{"formula": "TiPtSi", "sg": "P-62m", "xc": "LDA", "average volume per atom [Å³ per atom]": 14.3}
{"formula": "Ga2TiMg", "sg": "P4/mmm, No. 123", "case": "ε_[001] = +0.8%, uniaxial", "xc": "PET-OMAD-S (machine-learned potential)", "average volume per atom [Å³ per atom]": 16.0}
{"formula": "Cd4SeTe3", "sg": "Pm, No. 6", "xc": "HSE06", "average volume per atom [Å³ per atom]": 33.7}
{"formula": "SnSi3", "sg": "Imm2, No. 44", "xc": "Hartree-Fock+SOC", "average volume per atom [Å³ per atom]": 24.2}
{"formula": "SnZn2Se2S2", "sg": "C2, No. 5", "xc": "LDA", "average volume per atom [Å³ per atom]": 22.5}
{"formula": "Al5Ag3", "sg": "Fmm2, No. 42", "xc": "r²SCAN", "average volume per atom [Å³ per atom]": 16.4}
{"formula": "HgLaS2", "sg": "Pmma, No. 51", "xc": "MACE-MPA-0 (machine-learned potential)", "average volume per atom [Å³ per atom]": 25.3}
{"formula": "TaLaSr2O6", "sg": "C2/m, No. 12", "xc": "r²SCAN+D3(BJ)", "average volume per atom [Å³ per atom]": 15.0}
{"formula": "Al4Ga3InLa2", "sg": "Amm2, No. 38", "case": "ε_[001] = +1.6%, uniaxial", "xc": "HSE06", "average volume per atom [Å³ per atom]": 21.5}
{"formula": "Mg2NaKP2", "sg": "P4mm, No. 99", "xc": "LDA", "average volume per atom [Å³ per atom]": 22.2}
{"formula": "BeGeSb2", "sg": "I-42d, No. 122", "xc": "PET-OMat-S (machine-learned potential)", "average volume per atom [Å³ per atom]": 26.1}
{"formula": "PbGa2BaO6", "sg": "R-3, No. 148", "xc": "PBEsol", "average volume per atom [Å³ per atom]": 15.5}